DFT results

formula; symmetry; theory; calculated bandgap energy [eV]
Cd3MgO4; Pmmm, orthorhombic; LDA; 0.00